{"compound": "YPd₄Zn₈", "space_group": "C2/m", "system": "Mg on the Zn site (MgZn) (12-fold site), 1 in 16", "method": "r2SCAN meta-GGA", "lattice parameter a [Å]": 10.26, "b-axis length [Å]": 8.707, "lattice constant c [Å]": 5.422, "average nearest-neighbor distance at the 12-coordinate dopant site [Å]": 2.860, "relative change in mean atomic volume [%]": 1.143}
{"compound": "(100) Rb₂RuCl₄Br₂ surface", "space_group": "I4/mmm", "system": "3.6 Å film", "method": "r2SCAN meta-GGA", "remark": "doubtful: the reference from which the result counts may be unsound", "specific surface energy [J m⁻²]": 0.13}